DFT results

compound	space group	case	theory	largest host-atom relaxation distance [Å]
orthorhombic MgCdZn4O6	Pmm2	neutral native Zn interstitial, 24-atom cell	PBEsol	1.018